DFT results

formula	symmetry	case	method	theoretical smallest direct gap [eV]
alpha-hafnium nitride bromide	-	2D sheet, 2 layers	HSE06@PBE	3.352
SrSnO₂(010)	P2₁/m	6.6 Å film	PBEsol	2.404